With vdW-DF-cx, we obtain for Pd7Al3 (C2/m) a density of states within about 0.2 eV of the Fermi level of 0.295 states/eV per atom. Calculations on IrIn6O12 (R-3) (-0.5% uniaxial strain parallel to [0001]) with r2SCAN meta-GGA yield an energy relative to the unstrained cell of 0.224 meV/atom and a uniaxial stress, positive in tension of -0.962 GPa. Calculations on Zn5Se4Te (Immm) with vdW-DF2 yield a volume of 23 Å³ per atom. Calculations on Al5PAs3Sb (Imm2) (on the lattice of Ga5PAs3Sb) with GGA-PBEsol yield a computed smallest direct gap of 1.032 eV. Calculations on MoAs2 (C2/m) with r²SCAN+rVV10 yield a density of states within about 0.2 eV of the Fermi level of 0.327 states/eV per atom. With LAK, we obtain for Na4CdAs2 (R-3m) a computed band gap of 1.1 eV. With r2SCAN meta-GGA, we obtain for Pt3Ni2CuAl6 (Cmmm) (under biaxial strain of -2.25% in the (001) plane, other dimensions fixed) a density of states within about 0.4 eV of the Fermi level of 0.332 states/eV per atom, an energy relative to the unstrained cell of 16.95 meV/atom and a mean in-plane stress, positive in tension of -9.375 GPa. With HSE06 hybrid DFT, we obtain for HgCd2SSe2 (Cm) a bulk modulus of 53 GPa. With GGA-PBEsol, we obtain for GaTaO4 (Immm) a hole mass (harmonic mean over directions) of 2.162 m_e, a shear modulus (Hill average) of 92.06 GPa, a Young's modulus (Hill average) of 241.5 GPa, a highest zone-centre vibration of the computed cell of 863.9 cm⁻¹, an energy relative to the Cmmm order of 33.50 meV/atom and a Poisson's ratio (Hill average) of 0.312. With r2SCAN meta-GGA, we obtain for Ba4Ca2SnGeTe8 (C2/m) (remark: doubtful) a hole mass (harmonic mean over directions) of 0.695 m_e. With SevenNet-l3i5 (machine-learned potential), we obtain for KLuFeCl6 (P312) a formation energy of -1.7 eV per atom. Calculations on Al7P6Sb (Cm) (+0.75% uniaxial strain parallel to [010]) with BEEF-vdW yield a computed smallest direct gap of 0.847 eV.